With r2SCAN, we obtain for interstitial Si near the interface of HfO2/SiO2 on Si(001) (2.5 Å into the amorphous HfO2 from interface 2, the first interface of SiO2 with HfO2, bonded to 1 Hf + 3 O at charge +2, bonded to 1 Hf + 3 O at charge 0) (remark: one site in one model; shallow levels aren't counted; includes a wider rearrangement of the stack) a stable charge across the gap of Si of 2 e. With TASK, we obtain for P on Si's site near the interface of SiO2 on Si(001) (model 3) (1.5 Å into the amorphous SiO2 from interface 2, at a site bonded to 4 O) (remark: one site in one model; shallow levels aren't counted) a stable charge across the gap of Si of 1 e. Calculations on O_i in the interfacial region of Si4O5N2 on Si(001) (0.5 Å into the amorphous Si4O5N2 from interface 1, bonded to 2 Si at charge 0) with HSE06 (remark: one site in one model; shallow levels aren't counted; the defect moves or rebonds away from this site) yield a stable charge across the gap of Si of 0.00 e. Calculations on a Si dangling bond (backed by two N and one O) with added O near the interface of Si2N2O on Si(001) (3.4 Å into the amorphous Si2N2O from interface 2) with HSE06 (remark: one site in one model; shallow levels aren't counted; a lower structure may be missing; the passivant also bonds to other atoms) yield a stable charge across the gap of Si of -1 e.